Computed values

Compound, Symmetry, System, Functional, VBM depth below vacuum [eV]
C16H10AgClN2O4, Pc, "(10-2) surface, ending in H over H and C, from the bulk band edges", r²SCAN+rVV10, 5.76
Zn3BeS4(0 0 1) surface, "I-42m, No. 121", "outermost layer half a layer of Zn, subsurface 2 S, from the bulk band edges", DFT (r2SCAN), 5.81
Cs2NaMnF6(0 0 1) surface, "C2/m, No. 12", "outermost layer half a layer of Na, subsurface Cs, from the bulk band edges", r²SCAN+U, 4.39
K2NaGaP2(1 0 1) surface, "Ibam, No. 72", "outermost layer P, subsurface K2NaGa, from the bulk band edges", r²SCAN+rVV10, 3.58
BaMnO2Se(0 1 0) surface, "Cmcm, No. 63", "outermost layer Se, subsurface Ba, from the bulk band edges", hybrid DFT (HSE06), 5.80
Cu(OH)F, P21/c, "(100) surface, ending in H over F, from the bulk band edges", hybrid DFT (HSE06), 6.93
SrCaSeS(10-14) surface, "R3m, No. 160", "outermost layer SrCaSeS, subsurface SrCaSeS, from the bulk band edges", hybrid DFT (HSE06), 5.07
α-LiNbWO6(1 0 0) surface, -, "outermost layer 3 O, subsurface LiNbW, from the bulk band edges", hybrid DFT (HSE06), 8.51
AuSbTe(1 1 0) surface, "C2/c, No. 15", "outermost layer AuTe, subsurface Sb, from the bulk band edges", r²SCAN+rVV10, 4.83
Al2SiO5(0 1 0) surface, "Pnnm, No. 58", "outermost layer AlO2 (out of AlO4), subsurface half a layer of Si, 2 O (out of AlO4) and O, from the bulk band edges", hybrid DFT (HSE06), 8.21
AlPO4, P6222, "(10-12) surface, ending in O over O, from the bulk band edges", hybrid DFT (HSE06), 10.22
monoclinic arsenic(III) selenide(0 1 0) surface, -, "outermost layer Se, subsurface Se and As, from the bulk band edges", r²SCAN+rVV10, 5.46
MgZn2S3, Imm2, "(010) surface, ending in ZnS over MgS, from the bulk band edges", hybrid DFT (HSE06), 7.13
C24H32CuN4O6(0 1 1) surface, "P-1, No. 2", "outermost layer H (out of 3 H), subsurface 2 H (out of 3 H) and 2 H, from the bulk band edges", hybrid DFT (HSE06), 5.99
Bi3NbO7, P-1, "(010) surface, ending in Bi over Bi and O, from the bulk band edges", hybrid DFT (HSE06), 4.68
CaIn2O4 (calcium indate), "Fd-3m, No. 227", "(3 1 1) surface plane, outermost layer half a layer of In, subsurface 3 O, from the bulk band edges", hybrid DFT (HSE06), 6.44